{"formula": "hydrogen-terminated silicon (110) with one Si-H bond per top-layer atom", "case": "etch step Cl2(g) → Cl (on a further Si) + Cl (on the site's own Si and its neighbour Si), with the surface's Si-Si and Si-Si parted (the first reaction of Cl2 near the Si-Si back bond of (*Si)(*SiH)2SiCl), cell area 1.25 nm²", "xc": "r²SCAN+rVV10", "remark": "not checked against measurements", "pre-reaction adsorption energy (negative = favorable) [eV]": -0.20, "reaction energy from separated reactants to product [eV]": -0.58}
{"formula": "α-cristobalite SiO2(101) with a single-silanol surface concentration of 4.9 × 10¹⁴ cm⁻²", "case": "reaction O-P(NMe2)2* + H2O → O-P(NMe2)(OH)* + HNMe2 (co-reactant's ligand exchange; following O-H* + P(NMe2)3 → O-P(NMe2)2* + HNMe2; the grafted P is bonded to one O of the surface), cell area 1.63 nm²", "xc": "HSE06-D3(BJ)//r²SCAN+rVV10 with a CCSD(T) cluster correction", "remark": "not checked against measurements", "adsorption energy prior to reaction (negative values indicate binding) [eV]": -0.76, "reaction energy after byproduct desorption, relative to the separated reactants [eV]": 0.01, "reaction energy from isolated reactants to adsorbed products (before desorption) [eV]": -0.71, "desorption energy of the gas-phase product [eV]": 0.72}